{"compound": "PtS", "space_group": "P4_2/m", "system": "neutral platinum-site vacancy (VPt)", "method": "DFT (r2SCAN)", "change in net spin moment caused by a single vacancy [μB]": 0.00}
{"compound": "AlGeTe", "space_group": "R-3m", "system": "neutral aluminum-site vacancy (VAl)", "method": "DFT (r2SCAN)", "change in net spin moment caused by a single vacancy [μB]": 0.00}